{"formula": "OH-terminated α-cristobalite SiO2(101) bearing 4.9 single Si–OH groups per square nanometer", "case": "O atom (in C3H9O4Si; bonded to O and C) of the adsorbed product of the step O-SiHMe(OEt)* + O3 → O-SiH(OEt)(OOOMe)* (earlier: SiHMe(OEt)2 binds at O-H and loses OEt as EtOH), θ = 0.61 nm⁻²", "xc": "r²SCAN ΔSCF on r²SCAN+rVV10 geometries", "remark": "its lab check passed, but had no case like this; the product may have lower forms; less sure, as electrons probably drifted into a level that the hole pulls down", "core-level O 1s binding energy (from the vacuum level of the adsorbate-free surface, calibrated to one measured line) [eV]": 539.64, "core-level O 1s binding-energy shift (relative to the substrate's own line) [eV]": 1.67, "final-state (screening) part of the O 1s shift (relative to the substrate's own line) [eV]": -0.17}